Formula & System & Method & Remark & Thermochemical threshold at 0 K [eV] \\
\hline
gas-phase dissociative ionization e⁻ + SnH3(OSiMe3) → SnH3⁺ + OSiMe3 + 2 e⁻ & - & r2SCAN-D4//ωB97X-D3(BJ) & not checked against measurements & 11.56 \\
gas-phase dissociative electron attachment e⁻ + IrMeF2 → IrMeF⁻ (rearranged) + F & - & ωB97M-V//ωB97X-D3(BJ) & not checked against measurements; unsure, as CCSD(T) disagrees; a ground state's spin is unsure & 2.45 \\
the gas-phase dissociative ionization e⁻ + MnCl(CO)4 → MnCl(CO)3⁺ + CO + 2 e⁻ & - & PBE0-D3(BJ)//ωB97X-D3(BJ) & not checked against measurements & 8.24 \\
the gas-phase dissociative electron attachment e⁻ + InCl2(OSiH3) → InCl2⁻ + SiH3O & - & PBE0-D3(BJ)//ωB97X-D3(BJ) & not checked against measurements & 0.24 \\
the gas-phase dissociative ionization e⁻ + iPrOH → CH3CHOH⁺ + CH3 + 2 e⁻ & parent molecule: isopropanol & ωB97M-V//ωB97X-D3(BJ) & - & 10.28 \\
gas-phase dissociative electron attachment e⁻ + GaMe2(NMe3) → GaMe(NMe3) + CH3⁻ & - & r2SCAN-D4//ωB97X-D3(BJ) & not checked against measurements & 1.82 \\
dissociative ionization of gas-phase LaBr$_{2}$ by electron impact to give LaBr⁺ + Br + 2e⁻ & - & B2GP-PLYP-D3(BJ)//ωB97X-D3(BJ) & not checked against measurements & 10.35 \\
gas-phase dissociative electron attachment e⁻ + ZrCpBr → ZrBr⁻ + Cp & - & CCSD(T)//ωB97X-D3(BJ) & not checked against measurements & 3.89 \\
electron-induced heterolytic cleavage ZrH$_{2}$F → ZrHF⁺ + H⁻ in the gas phase & - & PBE0-D3(BJ)//ωB97X-D3(BJ) & not checked against measurements & 9.51 \\
gas-phase dissociative electron attachment e⁻ + PEt2 → PEt⁻ + C2H5 & - & PBE0-D3(BJ)//ωB97X-D3(BJ) & not checked against measurements & 2.06 \\
gas-phase dissociative electron attachment e⁻ + BEtCl2 → BEtCl + Cl⁻ & - & B2GP-PLYP-D3(BJ)//ωB97X-D3(BJ) & not checked against measurements & 1.64 \\
electron-induced heterolytic cleavage MoO$_{2}$ClI → MoO$_{2}$I⁺ + Cl⁻ in the gas phase & - & r2SCAN-D4//ωB97X-D3(BJ) & not checked against measurements & 9.67 \\
gas-phase dissociative electron attachment e⁻ + V(NEtMe) → V + NEtMe⁻ & - & CCSD(T)//ωB97X-D3(BJ) & not checked against measurements; a ground state's spin is unsure & 2.35 \\
e + YI$_{2}$(OH) → OH + YI$_{2}$+ + 2e (dissociative ionization, gas phase) & - & B2GP-PLYP-D3(BJ)//ωB97X-D3(BJ) & not checked against measurements & 11.93 \\
the gas-phase ion-pair formation e⁻ + NiCpH → NiH⁺ + Cp⁻ + e⁻ & - & B2GP-PLYP-D3(BJ)//ωB97X-D3(BJ) & not checked against measurements & 9.44 \\
gas-phase dissociative ionization e⁻ + CuCl(C2Me2) → CuCl⁺ + MeC≡CMe + 2 e⁻ & C2Me2: 2-butyne & B2GP-PLYP-D3(BJ)//ωB97X-D3(BJ) & not checked against measurements & 12.01 \\
Hf(NH$_{3}$) + Cl⁻ channel of DEA to gaseous HfCl(NH$_{3}$) & - & PBE0-D3(BJ)//ωB97X-D3(BJ) & not checked against measurements & 2.00 \\
the gas-phase dissociative electron attachment e⁻ + AsOI → AsO + I⁻ & - & ωB97M-V//ωB97X-D3(BJ) & not checked against measurements & -0.87 \\
gas-phase dissociative ionization e⁻ + HfCp(NMe2) → Hf(NMe2) + Cp⁺ + 2 e⁻ & - & ωB97M-V//ωB97X-D3(BJ) & not checked against measurements; spin-contaminated & 12.50 \\
gas-phase dissociative ionization e⁻ + Co(EtCp) → Co⁺ + EtCp + 2 e⁻ & - & ωB97M-V//ωB97X-D3(BJ) & not checked against measurements; unsure, as CCSD(T) disagrees & 10.20 \\
gas-phase dissociative ionization e⁻ + SiMeF2 → SiF2⁺ + CH3 + 2 e⁻ & - & r2SCAN-D4//ωB97X-D3(BJ) & not checked against measurements & 12.38 \\
gas-phase dissociative electron attachment e⁻ + InCl(OtBu) → In(OtBu) + Cl⁻ & - & PBE0-D3(BJ)//ωB97X-D3(BJ) & not checked against measurements & -1.38 \\
the gas-phase dissociative electron attachment e⁻ + Rh(C2H4)2 → Rh(C2H4)⁻ + C2H4 & - & ωB97M-V//ωB97X-D3(BJ) & not checked against measurements; spin-contaminated & 1.08 \\
process CHCl(g) + e⁻ → CH(g) + Cl⁺(g) + 2e⁻ & - & r2SCAN-D4//ωB97X-D3(BJ) & a ground state's spin is unsure & 17.35 \\
gas-phase dissociative ionization e⁻ + AlMe2(iPr) → AlMe(iPr)⁺ + CH3 + 2 e⁻ & - & r2SCAN-D4//ωB97X-D3(BJ) & not checked against measurements & 9.39 \\
HfBr$_{2}$ + O⁻ channel of DEA to gaseous HfOBr$_{2}$ & - & ωB97M-V//ωB97X-D3(BJ) & not checked against measurements; spin-contaminated & 5.69 \\
gas-phase dissociative electron attachment e⁻ + SbH2Ph → SbHPh⁻ + H & - & PBE0-D3(BJ)//ωB97X-D3(BJ) & not checked against measurements & 1.20 \\
gas-phase dissociative electron attachment e⁻ + SnEt3Cl → SnEt2Cl + C2H5⁻ & - & B2GP-PLYP-D3(BJ)//ωB97X-D3(BJ) & not checked against measurements & 3.05 \\
OsCl$_{2}$ + Cl⁻ channel of DEA to gaseous OsCl$_{3}$ & - & B2GP-PLYP-D3(BJ)//ωB97X-D3(BJ) & not checked against measurements & -0.39 \\
the gas-phase dissociative electron attachment e⁻ + Hdmap → dmap + H⁻ & parent molecule: 1-dimethylamino-2-propanol, dmap: 1-dimethylamino-2-propoxyl radical & ωB97M-V//ωB97X-D3(BJ) & not checked against measurements & 3.67 \\
dissociative ionization of gas-phase TiOBr$_{2}$ by electron impact to give TiBr$_{2}$⁺ + O + 2e⁻ & - & r2SCAN-D4//ωB97X-D3(BJ) & not checked against measurements & 14.63 \\
gas-phase dissociative ionization e⁻ + BCl2(OPh) → BCl2⁺ + OPh + 2 e⁻ & - & ωB97M-V//ωB97X-D3(BJ) & not checked against measurements & 12.20 \\